{"formula": "baddeleyite-type hafnium(IV) oxide", "case": "Li(i) diffusion, path: the lowest for long-range travel within one plane, charge +1", "xc": "GGA-PBEsol", "remark": "not checked against measurements", "migration barrier [eV]": 1.21, "migration volume ΔVm = ∂Em/∂P [Å³]": 1.8, "dE_m/dε for in-plane biaxial strain, (001) plane (ε > 0 in tension) [meV/%]": -45, "strain derivative of the migration barrier for uniaxial stress along [100] (tensile strain positive) [meV/%]": 25}
{"formula": "gaseous AlCl2(SMe)⁻", "case": "doublet, anion of: dichloro(methanethiolato)aluminium", "xc": "ωB97X-D3(BJ)", "zero-point energy [eV]": 1.144, "smallest harmonic wavenumber [cm-1]": 63, "highest ν_harm [cm-1]": 3145}
{"formula": "Ru(cyclo[CCHCHCHCH])(C2H5)(CO)2 on Ru(10-11)", "xc": "r2SCAN+rVV10//rev-vdW-DF2", "remark": "the same calculation in rev-vdW-DF2 missed its lab check; a ligand is bound by another atom than usual; a pose with a barely broken bond is lower; some starts fell apart, so it may be short-lived", "formation energy referenced to solid Ru and gas-phase CH4, H2O and H2 [eV]": 7.82}
{"formula": "OH-covered amorphous SiO2 (4.1 nm⁻²)", "case": "etch step (*O)2SiF(OH) + HF(g) + NH3(g) → (*O)SiF2(OH) + *OH + NH3(g) (HF breaking the Si-O back bond, with NH3 as the proton's relay), initial bond lengths at one Si site: Si–F 1.59 Å, Si–O 1.59, 1.61, 1.63 Å, cell area 1.45 nm²", "xc": "ωB97M-V//r2SCAN+rVV10", "remark": "r2SCAN+rVV10 missed its lab check on barriers; one patch of a glass that a learned potential made; one site of one small amorphous model; the reference surface relaxed to a lower form; the surface is metastable, as it has a lower form", "energy barrier from the adsorbed state [eV]": 0.47, "saddle-point energy relative to the separated reactants [eV]": -0.93, "reverse activation energy from an intermediate [eV]": 0.31}
{"formula": "Ru(EtCp)2 adsorbed on amorphous InGaZnO4 with 6.9 OH per nm²", "case": "adsorbed as the whole molecule, 0.86 per square nanometre", "xc": "r2SCAN+rVV10", "remark": "one small patch, and a learned potential made the glass; the surface is metastable, as it has a lower form", "nearest nonbonded approach of adsorbate Ru to surface H [Å]": 2.60, "largest Δd(Ru-C) on adsorption [Å]": 0.028, "maximum adsorption-induced C–C bond length change [Å]": 0.010}
{"formula": "a shorted capacitor of polar (Pca21) Hf0.5Zr0.5O2 (001) between Mo(110) electrodes", "case": "8 cation planes thick, ordered alloy, bcc Mo strained to fit the film, abrupt single-domain model, polarization counted from cubic fluorite, with 1/2 F added for each outermost cation at its top interface, polarized toward the top interface", "xc": "PBEsol on r2SCAN+rVV10 geometries", "remark": "not checked against measurements", "out-of-plane electric field Ez inside the film (negative if antiparallel to P) [MV/cm]": 0.5}
{"formula": "bare Rh(111)", "case": "reaction aniline → C6H6N* + H* (by C-H scission), 0.99 nm² cell", "xc": "rev-vdW-DF2//r2SCAN+rVV10", "remark": "not checked against measurements; its electronic state is in doubt; r2SCAN+rVV10's magnetism here may be an artefact", "reaction energy from the separated reactants to the adsorbed products [eV]": -2.09}
{"formula": "(100)-(2×1) Si0.5Ge0.5 with a single H on each dimer atom, after trading 3.3 H per nm² for I", "case": "1.23 nm^2 surface supercell", "xc": "RPBE//r2SCAN+rVV10", "remark": "one random arrangement of the alloy; r2SCAN+rVV10 missed its lab check on level shifts", "E_vac(modified) − E_vac(unmodified), each relative to the potential deep in the slab [eV]": 0.75}
{"formula": "gaseous RuO", "case": "name: ruthenium monoxide", "xc": "CCSD(T)//ωB97X-D3(BJ)", "remark": "not checked against measurements; a ground state's spin is unsure; spin-contaminated", "IE_ad [eV]": 8.53}
{"formula": "cleavage of nitrogen from surface-bound CCN, with C2 and N both staying adsorbed, on Al3Ta(110) terminated by aluminum", "xc": "r2SCAN+rVV10//rev-vdW-DF2", "remark": "the same calculation in rev-vdW-DF2 missed its lab check", "reaction barrier measured from the adsorbed reactant [eV]": 1.46}
{"formula": "Ag (metallic silver)", "sg": "Fm-3m, cubic", "case": "pair of substitutional Cu and In atoms on the Ag sublattice, supercell with 108 lattice sites", "xc": "PBEsol on rescaled r2SCAN geometries", "remark": "the same calculation in r2SCAN missed its lab check on indium's pairs in Cu and Ag", "E_bind for the most energetically favourable geometry found (positive if bound) [eV]": 0.022}
{"formula": "Al2Y", "sg": "Fd-3m", "case": "0.2 at.% excess Al", "xc": "PBEsol + transition-state theory with r2SCAN vibrations", "remark": "the same calculation in r2SCAN missed its lab check on diffusion in compounds; a lower path may exist", "activation energy for net-transport (not tracer) diffusion of Y at 300 °C [eV]": 1.44, "base-10 logarithm of the net-transport diffusion coefficient of yttrium, as distinct from its tracer value, in cm²/s at 100 °C": -24.3, "base-10 logarithm of the net-transport diffusion coefficient of yttrium, as distinct from its tracer value, in cm²/s at 300 °C": -17.6, "base-10 logarithm of the net-transport diffusion coefficient of yttrium, as distinct from its tracer value, in cm²/s at 400 °C": -15.7}